DFT results

CCSD(T)//ωB97X-D3(BJ) run on gas-phase ion-pair formation e⁻ + SnH2Et2 → SnHEt2⁺ + H⁻ + e⁻ (remark: not checked against measurements) finished: thermochemical threshold at 0 K = 9.06 eV
ωB97M-V//ωB97X-D3(BJ) run on the gas-phase dissociative ionization e⁻ + SiCl3(SH) → SiCl3⁺ + SH + 2 e⁻ (remark: not checked against measurements) finished: thermochemical threshold at 0 K = 11.61 eV
B2GP-PLYP-D3(BJ)//ωB97X-D3(BJ) run on gas-phase dissociative electron attachment e⁻ + MoO(acac) → Mo(acac) + O⁻, acac: acetylacetonato (remark: not checked against measurements; a ground state's spin is unsure) finished: thermochemical threshold at 0 K = 6.12 eV
ωB97M-V//ωB97X-D3(BJ) run on dissociative electron attachment to gas-phase LaOBr yielding O⁻ and LaBr (remark: not checked against measurements; a ground state's spin is unsure; spin-contaminated) finished: thermochemical threshold at 0 K = 6.20 eV
r2SCAN-D4//ωB97X-D3(BJ) run on dissociative electron attachment to gas-phase HfF2 yielding F⁻ and HfF (remark: not checked against measurements; the spin-orbit correction may lower a closed shell slightly too much) finished: thermochemical threshold at 0 K = 3.57 eV
PBE0-D3(BJ)//ωB97X-D3(BJ) run on gas-phase dissociative ionization e⁻ + TaCl4(acac) → TaCl4⁺ + acac + 2 e⁻, acac: acetylacetonato (remark: not checked against measurements) finished: thermochemical threshold at 0 K = 11.40 eV
B2GP-PLYP-D3(BJ)//ωB97X-D3(BJ) run on gas-phase dissociative electron attachment e⁻ + InMe2(SH) → InMe2⁻ + SH (remark: not checked against measurements) finished: thermochemical threshold at 0 K = 2.16 eV
ωB97M-V//ωB97X-D3(BJ) run on gas-phase dissociative ionization e⁻ + AlMe2(NEt2) → AlMe(NEt2) + CH3⁺ + 2 e⁻ (remark: not checked against measurements) finished: thermochemical threshold at 0 K = 13.44 eV
CCSD(T)//ωB97X-D3(BJ) run on gas-phase electron–HfCl2(OH) collision process yielding the HfCl(OH)⁺ fragment ion, a neutral Cl atom and 2 free electrons (remark: not checked against measurements) finished: thermochemical threshold at 0 K = 12.22 eV
ωB97M-V//ωB97X-D3(BJ) run on gas-phase dissociative ionization e⁻ + MoCl3(NEtMe) → MoCl2(NEtMe)⁺ (rearranged) + Cl + 2 e⁻ (remark: not checked against measurements) finished: thermochemical threshold at 0 K = 11.07 eV
r2SCAN-D4//ωB97X-D3(BJ) run on gas-phase dissociative electron attachment e⁻ + GeCl3(OEt) → GeCl3 + OEt⁻ (remark: not checked against measurements) finished: thermochemical threshold at 0 K = 1.86 eV
r2SCAN-D4//ωB97X-D3(BJ) run on the gas-phase dissociative ionization e⁻ + TiCp(NMe2)3 → Ti(NMe2)3 + Cp⁺ + 2 e⁻ (remark: not checked against measurements) finished: thermochemical threshold at 0 K = 11.56 eV
r2SCAN-D4//ωB97X-D3(BJ) run on gas-phase dissociative ionization e⁻ + SiHEt3 → SiEt3⁺ + H + 2 e⁻ (remark: not checked against measurements) finished: thermochemical threshold at 0 K = 9.87 eV
r2SCAN-D4//ωB97X-D3(BJ) run on electron-attachment-induced fragmentation of an isolated Sn(O2CH)2 molecule into isomerized Sn(O2CH)⁻ and O2CH (remark: not checked against measurements) finished: thermochemical threshold at 0 K = 2.96 eV
CCSD(T)//ωB97X-D3(BJ) run on gas-phase electron–SiFI3 collision process yielding the SiI3⁺ fragment ion, a neutral F atom and 2 free electrons (remark: not checked against measurements) finished: thermochemical threshold at 0 K = 13.36 eV
CCSD(T)//ωB97X-D3(BJ) run on dissociative electron attachment to gas-phase SiF3O yielding F⁻ and SiOF2 (remark: not checked against measurements) finished: thermochemical threshold at 0 K = 0.86 eV
r2SCAN-D4//ωB97X-D3(BJ) run on the gas-phase ion-pair formation e⁻ + ReO(NMe2) → Re(NMe2)⁺ + O⁻ + e⁻ (remark: not checked against measurements; a ground state's spin is unsure) finished: thermochemical threshold at 0 K = 12.34 eV
B2GP-PLYP-D3(BJ)//ωB97X-D3(BJ) run on the gas-phase dissociative electron attachment e⁻ + Co(CO)(NO)(CNMe) → Co(CO)(NO) + CNMe⁻ (as loosely held pieces), CNMe: methyl isocyanide (remark: not checked against measurements) finished: thermochemical threshold at 0 K = 1.86 eV
B2GP-PLYP-D3(BJ)//ωB97X-D3(BJ) run on gas-phase electron–IrH2Cl collision process yielding the IrHCl⁺ fragment ion, a neutral H atom and 2 free electrons (remark: not checked against measurements) finished: thermochemical threshold at 0 K = 12.13 eV
B2GP-PLYP-D3(BJ)//ωB97X-D3(BJ) run on dissociative attachment process e + GaHFCl → Cl + GaHF⁻ in the gas phase (remark: not checked against measurements) finished: thermochemical threshold at 0 K = 2.68 eV
PBE0-D3(BJ)//ωB97X-D3(BJ) run on the gas-phase dissociative ionization e⁻ + SiCl(OEt) → Si(OEt) + Cl⁺ + 2 e⁻ (remark: not checked against measurements) finished: thermochemical threshold at 0 K = 17.57 eV
B2GP-PLYP-D3(BJ)//ωB97X-D3(BJ) run on gas-phase dissociative ionization e⁻ + Ru(allyl)2(CO) → Ru(allyl)2 + CO⁺ + 2 e⁻ (remark: not checked against measurements; a ground state's spin is unsure) finished: thermochemical threshold at 0 K = 16.12 eV
PBE0-D3(BJ)//ωB97X-D3(BJ) run on process RuF3Cl(g) + e⁻ → RuF3(g) + Cl⁺(g) + 2e⁻ (remark: not checked against measurements; a ground state's spin is unsure) finished: thermochemical threshold at 0 K = 15.46 eV
B2GP-PLYP-D3(BJ)//ωB97X-D3(BJ) run on gas-phase ion-pair dissociation e⁻ + SiH(NiPr2) → Si(NiPr2)⁺ + H⁻ + e⁻ (remark: not checked against measurements) finished: thermochemical threshold at 0 K = 8.44 eV